DFT results

BaSnTi2O6 (space group Amm2)
functional: WC
remark: doubtful: it includes the strain energy of another functional's geometry
heat of formation: -2.77 eV per atom

NbSeTe (space group P-3m1)
functional: PBE+D3(BJ)
heat of formation: -0.63 eV per atom

Mo4SSeTe6 (space group Pm, No. 6)
functional: r2SCAN+D3(BJ)
heat of formation: -0.42 eV per atom

Pt$_{2}$SnS$_{6}$ (space group P$\bar{3}$m1)
functional: GGA-PBE
remark: doubtful: it includes the strain energy of another functional's geometry
heat of formation: -0.33 eV per atom

NbTaP$_{2}$ (space group P$\bar{6}$)
functional: GGA-PBE
heat of formation: -0.44 eV per atom

LiGaS2 (space group Pca21)
functional: GGA-PBEsol
heat of formation: -0.95 eV per atom

Ta$_{4}$Ge$_{3}$C (space group P$\bar{4}$3m)
functional: LDA
heat of formation: 0.73 eV per atom

Al$_{3}$Sc$_{2}$YN$_{6}$ (space group Cm)
functional: GGA-PBE
remark: doubtful: it includes the strain energy of another functional's geometry
heat of formation: -1.35 eV per atom

LaFe2Al10 (space group Cmcm)
functional: GGA-PBE
heat of formation: -0.35 eV per atom

Pt8In2Sb (space group P4/mmm)
functional: PET-OMAD-S (machine-learned potential)
heat of formation: -0.34 eV per atom

TiTaAl6 (space group C2/m)
functional: PET-OMat-S (machine-learned potential)
heat of formation: -0.36 eV per atom

RuZrN$_{2}$ (space group P4/mmm)
functional: GGA-PBEsol
heat of formation: -0.67 eV per atom

Pb3TeO6 (space group P21/m)
functional: LDA
remark: doubtful: it includes the strain energy of another functional's geometry
heat of formation: -1.12 eV per atom

PbS$_{2}$O$_{5}$ (space group P2$_{1}$/c)
functional: MACE-MPA-0 (machine-learned potential)
remark: doubtful: it relaxed to a cell whose proportions differ from the given one's by over 8%
heat of formation: -1.37 eV per atom

CrSr$_{2}$O$_{4}$ (space group Fmmm)
functional: GGA-PBEsol
remark: not the ground state; doubtful: it relaxed to a cell whose proportions differ from the given one's by over 8%
heat of formation: -2.64 eV per atom

tetragonal WO$_{3}$ (space group P4/nmm)
functional: GGA-PBEsol
heat of formation: -2.19 eV per atom
experiment: WO3 (yellow, P21/c): formation enthalpy = -2.177 eV/atom (298 K)

InBAsBi (space group R3m)
functional: PBE+D3(BJ)
heat of formation: 0.35 eV per atom

Mo$_{2}$WZrN$_{4}$ (space group P2/m)
functional: RPBE
remark: doubtful: it includes the strain energy of another functional's geometry
heat of formation: -0.44 eV per atom

InNbScC (space group P$\bar{6}$m2)
functional: PET-OMat-S (machine-learned potential)
heat of formation: -0.55 eV per atom

HgCd$_{7}$Te$_{8}$ (space group Cm)
functional: PBEsol+D3
remark: doubtful: it includes the strain energy of another functional's geometry
heat of formation: -0.24 eV per atom

PbSr$_{3}$F$_{8}$ (space group Pm$\bar{3}$m)
functional: PBEsol+D3
heat of formation: -3.88 eV per atom

Al$_{2}$AsSb (space group P$\bar{4}$m2)
functional: PBE+D3
heat of formation: -0.30 eV per atom

Co$_{5}$C$_{8}$ (space group F$\bar{4}$3m)
functional: LDA
remark: doubtful: it includes the strain energy of another functional's geometry
heat of formation: 1.21 eV per atom

Ta$_{2}$CaSrO$_{6}$ (space group Imm2)
functional: SevenNet-l3i5 (machine-learned potential)
heat of formation: -2.84 eV per atom

Cd5SeTe4 (space group R3m)
functional: GGA-PBE
remark: doubtful: it includes the strain energy of another functional's geometry
heat of formation: -0.47 eV per atom

Zr$_{11}$MgSi$_{8}$ (space group P4/m)
functional: optB88-vdW
remark: doubtful: it includes the strain energy of another functional's geometry
heat of formation: -0.78 eV per atom

TaLaBa$_{2}$O$_{6}$ (space group P4/mmm)
functional: PW91
remark: doubtful: it includes the strain energy of another functional's geometry
heat of formation: -2.97 eV per atom

AlGa$_{3}$In$_{2}$N$_{6}$ (space group P3m1)
functional: r2SCAN+rVV10
heat of formation: -0.60 eV per atom

NaInI4 (space group P3m1)
functional: r2SCAN+D4
heat of formation: -0.89 eV per atom

ZrSnSSe$_{3}$ (space group Pm)
functional: PBE+D3(BJ)
heat of formation: -0.86 eV per atom

PtCo$_{4}$Fe$_{3}$ (space group I4/mmm)
functional: r²SCAN
remark: doubtful: it includes the strain energy of another functional's geometry
heat of formation: -0.13 eV per atom

SiC (space group Cm)
functional: GGA-PBEsol
remark: doubtful: it includes the strain energy of another functional's geometry
heat of formation: 0.31 eV per atom
experiment: SiC (cubic, beta, F-43m): formation enthalpy = -65.3 kJ/mol (298.15 K)